First-principles data

r²SCAN predicts that an O atom (bonded to 2 In and 1 Zn; 2.92 Å from the defect) at an O vacancy holding one H (charge +1; as H on metal; the missing O was bonded to 1 Ga and 3 Zn; nearest metals Zn at 1.8 Å, Zn at 1.9 Å, Zn at 2.6 Å, Ga at 3.0 Å and In at 3.4 Å) in InGaZnO4 in the amorphous state (remark: such values missed their lab check; a learned potential made the glass) has a quadrupole coupling C_Q of ¹⁷O of 5.85 MHz and a field-gradient asymmetry η of 0.34.

r²SCAN predicts that an O atom (of a hydroxyl; neighbours Ga at 1.85 Å (which has 5 O), Ga at 2.04 Å (5 O); H at 0.982 Å; 0.98 Å from the defect) at interstitial H (charge +1; as a hydroxyl; nearest metals Zn at 2.4 Å, Ga at 2.4 Å, Ga at 2.5 Å, Ga at 2.5 Å and Zn at 2.6 Å) in amorphous mixed oxide of indium, gallium and zinc in the atomic proportions 1:3:6 (remark: such values missed their lab check; a learned potential made the glass; includes a lasting rearrangement of the glass) has a quadrupole coupling C_Q of ¹⁷O of 6.59 MHz and a field-gradient asymmetry η of 0.60.

r²SCAN gives an O atom (bonded to 2 In, 1 Ga and 1 Zn at 1.89 to 2.12 Å) in amorphous In-Ga-Zn oxide (In:Ga:Zn = 5:1:3) (defect-free, quenched sample 3) (remark: such values missed their lab check; a learned potential made the glass; the sign means little, as η is near 1) a quadrupole coupling C_Q of ¹⁷O of -2.51 MHz and a field-gradient asymmetry η of 0.99.

LAK on r²SCAN geometries predicts that an O atom (bonded to 1 In, 1 Ga and 1 Zn at 1.82 to 2.12 Å) in amorphous mixed oxide of indium, gallium and zinc in the atomic proportions 2:1:2 (non-defective cell, melt-quench realization 1) (remark: such values missed their lab check; a learned potential made the glass) has a quadrupole coupling C_Q of ¹⁷O of 4.28 MHz.